First-principles data

AlB2-type TaB2 [P6/mmm] by PBEsol -> density of states within about 0.2 eV of the Fermi level 0.339 states/eV per atom, mean Fermi velocity 8.767 10⁵ m/s
Zn2Pb2BiAsSb2 [No. 1] by PET-MAD-S 1.6 (machine-learned potential) -> shear modulus (Hill average) 18.72 GPa, Young's modulus (Hill average) 49.24 GPa, highest zone-centre vibration of the computed cell 230.8 cm⁻¹, energy of mixing from ZnPbAsSb and ZnPbBiSb in the Cc structure 3.525 meV/atom, Poisson's ratio (Hill average) 0.315, longitudinal speed of sound in a polycrystal 3.150 km/s